compound, symmetry, case, functional, remark, result
barium ozonide, #15, -, DFT (r2SCAN), -, density of states within about 0.4 eV of the Fermi energy 0.615 states/eV per atom
YLuTa2N4O2, #42, using the LaLuTa2N4O2 cell parameters, DFT-PBEsol, -, strong-absorption onset (α = 10 μm⁻¹) 1.700 eV; spectral reflectance at 589 nm 34.04 %; 589 nm refractive index 3.621; imaginary refractive index (589 nm) 0.778; 193 nm refractive index 2.052; imaginary refractive index (193 nm) 1.535
TaAs2, C2/m, +0.75% shear strain between [010] and [001], DFT (r2SCAN), -, total energy per atom referenced to zero strain 0.330 meV atom⁻¹; shear stress σ_s 0.794 GPa
In2TeO6, Cmce, on the lattice of Bi2TeO6, hybrid DFT (HSE06), -, calculated minimum direct band gap 0.594 eV
Ta5Au7, C2/m, on the lattice of V5Au7, DFT-PBEsol, -, density of states within about 0.4 eV of the Fermi energy 0.671 states/eV per atom
SrCaMgGa7, #115, -, DFT (r2SCAN), -, calculated band gap E_g 0.0 eV
SnSb2Te4, #166, -, r²SCAN+rVV10, -, calculated band gap E_g 0.4 eV
Ti5Ta, #38, -, DFT-PBEsol, -, E_f 0.1 eV/atom
CsKTeSe, #156, -, PET-OMat-S (machine-learned potential), without LO-TO splitting, highest-frequency Γ mode without LO–TO splitting 214 cm⁻¹
ilmenite-type ZnGeO3, R-3, +3% shear strain between [1-100] and [0001], DFT (LDA), -, effective mass of electrons 0.24 m_0
Ba5BiAsO2, #8, using the Ba5BiSbO2 cell parameters, DFT (r2SCAN), -, calculated band gap E_g 1.4 eV
Ga7N2P2Sb3, #160, using the In7N2P2Sb3 cell parameters, DFT (r2SCAN), -, density of states within about 0.4 eV of the Fermi energy 0.266 states/eV per atom